## HfY2CaTe6 (C2/m, monoclinic)
HSE results
theoretical smallest valence-to-conduction band separation at the same k-point: 2.04 eV